At the r2SCAN meta-GGA level, gamma-MnS [P6_3mc] shows a largest local moment of 4.14 μ_B, a saturation magnetic polarisation J_s of 0.00 T and an energy change from FM to the most stable non-FM ordering of -173 meV per magnetic atom. Experiment gives MnS (P63mc) an ordered moment of 5 μB (wurtzite, for Mn).
At the r2SCAN meta-GGA level, Sc3Sb2N2 [P-3m1] shows a mean atomic volume of 19 Å^3/atom.
According to r2SCAN meta-GGA, the (112) surface of Sm3Er2Pt2Pb [I-42m] has a specific surface energy of 1.1 J/m^2.
At the r2SCAN meta-GGA level, Mg4BeGa4 [C2/m] shows a magnetic moment per atom of 0.0 μ_B/atom.
According to r2SCAN+rVV10, CsDyTe4 [P4/nbm] (remark: 4f moments left out) has a magnetic moment per atom of 0.0 μ_B/atom.
At the r2SCAN meta-GGA level, LiRhCdSn [F-43m] shows a bulk modulus K of 104 GPa.
At the r2SCAN meta-GGA level, the (0001) surface of Li6Rh4Pt8Ge3Si3 [P-3m1] (remark: on the Li side of (0001), C next to Rh, O to Li and Rh) shows an adsorption energy ΔE_ads of CO2 dissociated into neighboring fragments, calculated with r2SCAN of -2.19 eV.
According to HSE06 hybrid DFT, BaBe2N2 [I4/mcm] has a calculated E_gap of 2.3 eV.